First-principles data

At the r2SCAN+U level, tetragonal NiO4Ta (I41md) shows a number of electrons in occupied 3d states per Ni atom of 8.0, a barycentre of the filled part of the Ni 3d band referenced to the valence band edge Ev of -3.29 eV, a number of electrons in occupied 5d states per Ta atom of 2.3, a barycentre of the filled part of the Ta 5d band referenced to the valence band edge Ev of -4.17 eV, a number of electrons in occupied 2p states per O atom of 4.9 and a barycentre of the filled part of the O 2p band referenced to the valence band edge Ev of -2.92 eV.
According to r²SCAN, hexagonal Al9Fe2La (P6/mmm) has a number of electrons in occupied 3p states per Al atom of 2.1 and a mean energy of the filled aluminum 3p states measured from the Fermi level of -3.51 eV.
According to r²SCAN, orthorhombic Ho2LaO7Ta (Cmcm) has a number of electrons in occupied 5d states per Ta atom of 2.3, a barycentre of the filled part of the Ta 5d band referenced to the valence band edge Ev of -3.75 eV, a number of electrons in occupied 2p states per O atom of 4.9 and a barycentre of the filled part of the O 2p band referenced to the valence band edge Ev of -1.94 eV.
According to r²SCAN, orthorhombic AuLa2Ni (Pmc21) has a number of electrons in occupied 5d states per La atom of 2.3, a mean energy of the filled lanthanum 5d states measured from the Fermi level of -1.95 eV, a number of electrons in occupied 4f states per La atom of 0.2, a mean energy of the filled lanthanum 4f states measured from the Fermi level of -1.79 eV, a number of electrons in occupied 3d states per Ni atom of 8.9 and a mean energy of the filled nickel 3d states measured from the Fermi level of -1.59 eV.
At the r²SCAN level, tetragonal AlSb3V2 (P-4m2) shows a number of electrons in occupied 3d states per V atom of 4.1, a mean energy of the filled vanadium 3d states measured from the Fermi level of -1.60 eV, a number of electrons in occupied 3p states per Al atom of 2.2, a number of electrons in occupied 5s states per Sb atom of 1.6, a mean energy of the filled antimony 5s states measured from the Fermi level of -9.85 eV and a number of electrons in occupied 5p states per Sb atom of 3.4.
At the r²SCAN level, tetragonal FeMn2 (I4/mmm) shows a number of electrons in occupied 3d states per Mn atom of 5.7, a mean energy of the filled manganese 3d states measured from the Fermi level of -2.57 eV, a number of electrons in occupied 3d states per Fe atom of 6.7 and a mean energy of the filled iron 3d states measured from the Fermi level of -2.55 eV.
According to r²SCAN, triclinic AlGeNi3 (P-1) has a number of electrons in occupied 4p states per Ge atom of 3.0 and a mean energy of the filled germanium 4p states measured from the Fermi level of -4.90 eV.
According to r2SCAN+rVV10, monoclinic AsBa4ClI2 (P2/m) has a number of electrons in occupied 5p states per I atom of 5.7, a mean energy of the filled iodine 5p states measured from the Fermi level of -5.52 eV, a number of electrons in occupied 3p states per Cl atom of 5.8 and a mean energy of the filled chlorine 3p states measured from the Fermi level of -6.80 eV.
According to r²SCAN, tetragonal Ca2Ga3Ir4Zn (P-4m2) has a number of electrons in occupied 5d states per Ir atom of 8.3, a mean energy of the filled iridium 5d states measured from the Fermi level of -2.18 eV, a number of electrons in occupied 3d states per Zn atom of 10, a mean energy of the filled zinc 3d states measured from the Fermi level of -6.97 eV, a number of electrons in occupied 4s states per Ga atom of 1.3 and a mean energy of the filled gallium 4s states measured from the Fermi level of -6.93 eV.
According to r²SCAN, monoclinic Ca4Ge4In (C2/c) has a number of electrons in occupied 5s states per In atom of 1.3, a mean energy of the filled indium 5s states measured from the Fermi level of -5.36 eV, a number of electrons in occupied 5p states per In atom of 2.4, a mean energy of the filled indium 5p states measured from the Fermi level of -2.88 eV, a number of electrons in occupied 4s states per Ge atom of 1.5 and a mean energy of the filled germanium 4s states measured from the Fermi level of -8.28 eV.
At the r²SCAN level, cubic GaMoTiV (F-43m) shows a number of electrons in occupied 3d states per Ti atom of 2.9, a mean energy of the filled titanium 3d states measured from the Fermi level of -2.02 eV, a number of electrons in occupied 3d states per V atom of 3.9, a mean energy of the filled vanadium 3d states measured from the Fermi level of -1.82 eV, a number of electrons in occupied 4d states per Mo atom of 5.4 and a mean energy of the filled molybdenum 4d states measured from the Fermi level of -2.36 eV.
At the r2SCAN+U level, Na2CuCdF6 (P21/c) shows a number of electrons in occupied 3d states per Cu atom of 9.1, a barycentre of the filled part of the Cu 3d band referenced to the valence band edge Ev of -2.90 eV, a number of electrons in occupied 4d states per Cd atom of 9.9, a barycentre of the filled part of the Cd 4d band referenced to the valence band edge Ev of -5.82 eV, a number of electrons in occupied 2p states per F atom of 5.8 and a barycentre of the filled part of the F 2p band referenced to the valence band edge Ev of -2.76 eV.
According to r2SCAN+U+rVV10, RbNiIrCl6 (P312) has a number of electrons in occupied 4p states per Rb atom of 6.0, a barycentre of the filled part of the Rb 4p band referenced to the valence band edge Ev of -10.05 eV, a number of electrons in occupied 3d states per Ni atom of 8.3, a barycentre of the filled part of the Ni 3d band referenced to the valence band edge Ev of -3.95 eV, a number of electrons in occupied 5d states per Ir atom of 7.4 and a barycentre of the filled part of the Ir 5d band referenced to the valence band edge Ev of -2.13 eV.
According to r²SCAN, orthorhombic HN2P (P212121) has a number of electrons in occupied 3p states per P atom of 1.5, a barycentre of the filled part of the P 3p band referenced to the valence band edge Ev of -6.84 eV, a number of electrons in occupied 2p states per N atom of 4.4, a barycentre of the filled part of the N 2p band referenced to the valence band edge Ev of -3.91 eV, a number of electrons in occupied 1s states per H atom of 0.4 and a barycentre of the filled part of the H 1s band referenced to the valence band edge Ev of -7.29 eV.
At the r²SCAN level, orthorhombic LaNi5P3 (Cmcm) shows a number of electrons in occupied 3p states per P atom of 3.8 and a mean energy of the filled phosphorus 3p states measured from the Fermi level of -5.12 eV.
According to r²SCAN, trigonal AmCe2O6 (P-3m1) has a number of electrons in occupied 5f states per Am atom of 5.9, a mean energy of the filled americium 5f states measured from the Fermi level of -1.39 eV, a number of electrons in occupied 2p states per O atom of 4.6 and a mean energy of the filled oxygen 2p states measured from the Fermi level of -2.95 eV.
At the r²SCAN level, tetragonal AlCo2Fe2InTi2 (P-4m2) shows a number of electrons in occupied 5s states per In atom of 1.2, a mean energy of the filled indium 5s states measured from the Fermi level of -6.85 eV, a number of electrons in occupied 5p states per In atom of 2.8, a mean energy of the filled indium 5p states measured from the Fermi level of -3.14 eV, a number of electrons in occupied 3p states per Al atom of 2.7 and a mean energy of the filled aluminum 3p states measured from the Fermi level of -3.13 eV.
At the r2SCAN+rVV10 level, monoclinic Cs3Ga2S4 (C2/c) shows a number of electrons in occupied 5p states per Cs atom of 5.9, a mean energy of the filled cesium 5p states measured from the Fermi level of -10.15 eV, a number of electrons in occupied 4s states per Ga atom of 1.2, a mean energy of the filled gallium 4s states measured from the Fermi level of -7.60 eV, a number of electrons in occupied 4p states per Ga atom of 1.7 and a number of electrons in occupied 3p states per S atom of 4.9.
According to r2SCAN+rVV10, orthorhombic InLaMgSe3 (Cmcm) has a number of electrons in occupied 5d states per La atom of 1.8, a number of electrons in occupied 4f states per La atom of 0.2, a barycentre of the filled part of the La 4f band referenced to the valence band edge Ev of -1.46 eV, a number of electrons in occupied 5s states per In atom of 1.9, a barycentre of the filled part of the In 5s band referenced to the valence band edge Ev of -2.98 eV and a number of electrons in occupied 5p states per In atom of 0.9.
At the r²SCAN level, Y4InAl3 (P4/mmm) shows a number of electrons in occupied 3p states per Al atom of 2.2 and a mean energy of the filled aluminum 3p states measured from the Fermi level of -2.29 eV.
According to r²SCAN, cubic B6Ni21U2 (Fm-3m) has a number of electrons in occupied 2p states per B atom of 2.8 and a mean energy of the filled boron 2p states measured from the Fermi level of -4.76 eV.
At the r²SCAN level, monoclinic YCm5N6 (C2/m) shows a number of electrons in occupied 4d states per Y atom of 1.4, a mean energy of the filled yttrium 4d states measured from the Fermi level of -2.77 eV, a per-atom curium 6d orbital population (occupied states) of 1.5, a centroid of the occupied Cm 6d PDOS (EF = 0) of -2.89 eV, a per-atom curium 5f orbital population (occupied states) of 7.1 and a centroid of the occupied Cm 5f PDOS (EF = 0) of -2.72 eV.
At the r²SCAN level, monoclinic Sb2V (C2/m) shows a number of electrons in occupied 3d states per V atom of 4.1, a mean energy of the filled vanadium 3d states measured from the Fermi level of -1.61 eV, a number of electrons in occupied 5s states per Sb atom of 1.7, a mean energy of the filled antimony 5s states measured from the Fermi level of -9.52 eV, a number of electrons in occupied 5p states per Sb atom of 3.4 and a mean energy of the filled antimony 5p states measured from the Fermi level of -3.41 eV.
According to r2SCAN+rVV10, tetragonal KRb2S4Sb (I-42m) has a number of electrons in occupied 4p states per Rb atom of 6.0, a barycentre of the filled part of the Rb 4p band referenced to the valence band edge Ev of -9.76 eV, a number of electrons in occupied 3p states per K atom of 6.0, a barycentre of the filled part of the K 3p band referenced to the valence band edge Ev of -12.61 eV, a number of electrons in occupied 5s states per Sb atom of 1.3 and a barycentre of the filled part of the Sb 5s band referenced to the valence band edge Ev of -9.90 eV.